Computed values

an O vacancy with added F near the interface of Al2O3 on As-terminated GaAs(001), 1.8 Å into the amorphous Al2O3 from interface 1, the upper As-terminated (001) face of GaAs against Al2O3 by DFT (r2SCAN) (remark: one site in one model; shallow levels aren't counted; includes a wider rearrangement of the stack; its depth differs with its charge) -> equilibrium trap charge state with the Fermi level at Ev of GaAs 1 e, stable charge state for the Fermi level at the GaAs conduction band minimum -1 e